With PBE0@PBE, we obtain for MgHg3Te4 (space group I-42m) a calculated band gap of 1.34 eV. Calculations on 4H-Au with GGA-PBEsol yield a calculated band gap of 0.00 eV. In experiments on Au (phase not stated), the band gap is 0 eV (a metal, no gap). With r²SCAN, we obtain for alpha-Ge a calculated band gap of 0.35 eV. Calculations on a free-standing 2D crystal of SnSb2Te4 (space group #166) (2 ML) with HSE yield a calculated band gap of 0.54 eV. Calculations on the (100) surface of AlB2N2P (space group Imm2) (4.0 Å film) with r²SCAN yield a calculated band gap of 0.00 eV. With rev-vdW-DF2, we obtain for Nb2TaHf2C5 (space group #12) a calculated band gap of 0.00 eV. With HSE, we obtain for rock-salt SrO a calculated band gap of 4.79 eV. Experiment gives it a band gap of 5.7 eV. With LDA, we obtain for a thin film exposing the (0001) face of SnCdO3 (approximately 15 Å thick, indexed in the ordered unit cell, with Mg on the outermost Cd sites) a calculated band gap of 1.69 eV.